{"compound": "Ta2Nb2Si3Ge", "space_group": "Pm", "method": "optB88-vdW", "remark": "doubtful: it includes the strain energy of another functional's geometry", "formation energy [eV atom⁻¹]": -0.16}